Computed values

* orthorhombic La₇Rh₂Ge₂ [Imm2]: r²SCAN mean atomic volume 28.9 Å^3/atom
* cubic YCu₄Sn [F4̄3m]: r²SCAN mean atomic volume 15.7 Å^3/atom
* Ta4Rh3Pd9 [P-6m2]: r²SCAN mean atomic volume 15.1 Å^3/atom
* tetragonal La₂Ir₄Ga₃Sn [P4̄m2]: r²SCAN mean atomic volume 19.7 Å^3/atom